Simulation summary

formula; symmetry; system; theory; remark; result
BN; F-43m; P on B's site, neutral, 1e20 defects/cm³; HSE06 (partly with r2SCAN force constants) + T-matrix and Boltzmann transport; "the same calculation in r2SCAN missed its lab check; from a small supercell, whose images affect the defect strongly"; "reduction in lattice thermal conductivity at 300 K 55 %; increase in thermal resistivity at 300 K 1.4 m K/kW"
an isolated pair of neutral Be and Ne atoms; -; lowest electronic state found, the interaction energy over the bare nuclei's repulsion; scalar-relativistic r2SCAN; not checked against measurements; "ratio of the interatomic potential to the unscreened nuclear Coulomb repulsion at 0.05 Å 0.725; ratio of the interatomic potential to the unscreened nuclear Coulomb repulsion at 0.07 Å 0.652; ratio of the interatomic potential to the unscreened nuclear Coulomb repulsion at 0.1 Å 0.562; ratio of the interatomic potential to the unscreened nuclear Coulomb repulsion at 0.125 Å 0.497; ratio of the interatomic potential to the unscreened nuclear Coulomb repulsion at 0.15 Å 0.439; ratio of the interatomic potential to the unscreened nuclear Coulomb repulsion at 0.2 Å 0.346"
isolated system of one neutral sodium atom and one neutral rubidium atom; -; lowest-energy spin-unrestricted solution found; scalar-relativistic r2SCAN; -; ⟨S^2⟩ at 3 Å separation 0.00
the gas-phase dissociative electron attachment e⁻ + WF5(NHtBu) → WF5⁻ + NHtBu; -; -; PBE0-D3(BJ)//ωB97X-D3(BJ); not checked against measurements; 0 K thermochemical limit for the reaction 0.98 eV
(0001)-oriented α-Al2O3 with a hydroxylated surface (15.3 bridging OH sites/nm²); -; ordered monolayer of the aminosilane C16H21NSi (O-H* + R-SiMe2(NMe2) → O-SiMe2R* + HNMe2, R = biphenyl-4-yl), surface density 3.41 molecules per nm², 2 in each cell; optB88-vdW on rev-vdW-DF2 geometries; "this kind of calculation missed its lab check; such changes were mostly too negative; includes a rearrangement of the surface"; Φ_coated − Φ_uncoated (step in E_vac at zero band bending) 0.71 eV
SiOCH model surface of methylated a-SiO2 (2.8 Si-CH3/nm², 1.4 OH/nm²); -; "bis(cyclopentadienyl)ruthenium adsorbed on a full inhibitor layer of acetic acid (bound by AcOH + OH* → C2H3O2* + H2O; 0.7 per nm²), A = 1.45 nm², P = 10 Pa"; transition-state theory on rev-vdW-DF2//r2SCAN+rVV10; "not checked against measurements; one patch of a glass that a learned potential made; the slab may have a lower form; with estimated vibrations"; log₁₀ of the equilibrium fractional surface coverage of the undissociated molecule at 250 °C, reactions excluded -8.3
coherent epitaxial Ru film on Nb(110); -; -; rev-vdW-DF2; the same calculation in r2SCAN+rVV10 missed its lab check on wetting; "formation energy per atom of monolayer 1 relative to the unstrained bulk metal (negative = wetting) 0.11 eV; layer-resolved formation energy per atom, ML 2, relative to unstrained bulk metal 0.74 eV; layer-resolved formation energy per atom, ML 3, relative to unstrained bulk metal 0.40 eV; areal energy cost of depositing the first monolayer from the bulk metal (negative if favorable) 0.24 J m⁻²; monolayer binding energy per adatom, relative to atoms in vacuum, for the first ML (> 0 if bound) 7.05 eV; energy of the substrate-capped first monolayer relative to the uncapped overlayer, per film atom -0.12 eV"
Ge; -; point defect Cr_Ge, M_tot = 2 μ_B at q = 0, M_tot = 3 μ_B at q = -1; HSE; "may be a broken-symmetry spin state; such values missed their lab check"; "structural relaxation energy of the q = 0 state from the atomic positions of the q = -1 state 0.14 eV; Huang–Rhys factor for lattice relaxation after the charge-state change -1 → 0, evaluated in charge state 0 14; effective phonon energy ħΩ in charge state 0, along the 0/-1 configuration coordinate 10 meV; structural relaxation energy of the q = -1 state from the atomic positions of the q = 0 state 0.11 eV; Huang–Rhys factor for lattice relaxation after the charge-state change 0 → -1, evaluated in charge state -1 12; effective phonon energy ħΩ in charge state -1, along the 0/-1 configuration coordinate 9 meV"
amorphous oxide with a metal composition of In:Ga:Zn = 1:1:4; -; "O atom (neighbours Ga at 1.87 Å (which has 4 O), Zn at 1.89 Å (4 O), Zn at 1.96 Å (3 O); 2.84 Å from the defect) at an O vacancy (charge +1; the missing O was bonded to 1 In and 2 Zn; nearest metals Zn at 1.8 Å, In at 1.9 Å, Zn at 1.9 Å, Zn at 2.9 Å and In at 3.0 Å)"; HSE06 on r2SCAN geometries; "not checked against measurements; a learned potential made the glass; this form is never the stable one in HSE06"; "isotropic hyperfine interaction constant of the ¹⁷O nucleus -26.3 MHz; smallest-magnitude principal component of the oxygen-17 hyperfine interaction -14.3 MHz; ¹⁷O hyperfine coupling A_yy (intermediate-magnitude principal value) -14.5 MHz; principal ¹⁷O HFCC (largest in magnitude) -50.0 MHz"
N at the Σ7 (21-30)[0001] symmetric tilt grain boundary in hcp Ru; -; interstitial occupancy, solute areal density of 3.28×10¹⁴ cm⁻²; PBEsol + Landauer transport; the same calculation in r2SCAN missed its lab check on pure metals' clean boundaries; "Δγ_GB (specific resistance change from the clean GB) 0.127 fΩ m²; specific resistance (resistance × area) 0.707 fΩ m²; mean electron reflection probability 50.7 %; area-normalized Landauer conductance 0.7176 ×10¹⁵ S/m²"
Si(100)-(2×1) surface with one OH and one H per dimer and all OH groups aligned on one side of the row; -; reaction O-H* + MoO2Cl2 → O-MoO2Cl* + HCl, surface cell area 1.18 nm²; optB88-vdW//r2SCAN+rVV10; r2SCAN+rVV10 missed its lab check on barriers; "reaction barrier from the adsorbed state 0.72 eV; transition-state level, with the zero of energy at the separated reactants -0.26 eV"
CHCHCHCHCC* + O* -> CCHCHCHCC* + OH* on Mo (111); -; -; r2SCAN+rVV10//rev-vdW-DF2; not checked against measurements; ΔE_r (each adsorbed species calculated separately) -0.01 eV
KNb4O6; P4/mmm; relaxed using the r2SCAN functional; LAK; -; "product of bulk resistivity and electron mean free path for current along a, with constant mean free path 21.6 ×10⁻¹⁶ Ω m²; product of bulk resistivity and electron mean free path for current along c, with constant mean free path 20.8 ×10⁻¹⁶ Ω m²; ρλ product (constant mean free path, from the direction-averaged conductivity) 21.3 ×10⁻¹⁶ Ω m²"
polar orthorhombic (Pca21) ZrO2 with Ti on 12.5% of the cation sites; -; (001) film at 0% biaxial strain, one quasi-random Zr28Ti4O64 cell; r2SCAN+rVV10; -; "mean Born dynamical charge of Ti 5.36 e; mean Born dynamical charge of Zr 5.42 e; mean Born dynamical charge of O -2.71 e"
amorphous InGaZnO4 with 6.9 OH per nm²; -; etch step *In + *OH + HF(g) + HF(g) → *In-F + HF(g) + H2O(g) (HF turning OH into H2O, with a second HF as the proton's relay, with its F going to In), 1.16 nm² cell; r2SCAN+rVV10; "one patch of a glass that a learned potential made; the saddle covers only a later part of the step; the surface is metastable, as it has a lower form"; "zero-point vibrational energy correction to the reaction barrier from the path's starting geometry 0.03 eV; zero-point energy correction to the transition-state energy, relative to the separated reactants 0.20 eV"
beta-Si3N4; -; point defect Fe_Si, q = -2, S = 4/2, n_def = 1×10²⁰ cm⁻³, without phonon–carrier scattering, orientational average; r2SCAN + T-matrix and Boltzmann transport; "this method missed its lab check on dopants that give free carriers; the defect's scattering is probably a little low; leaves out scattering by the defect's spin or reorientation; may not be converged in the phonon mesh; this method makes the pure crystal's conductivity far too high"; "LTC at 300 K with a 20 nm boundary MFP 16.0 W m-1 K-1; LTC at 300 K with a 100 nm boundary MFP 27.1 W m-1 K-1; LTC at 300 K with a 1000 nm boundary MFP 41.0 W m-1 K-1"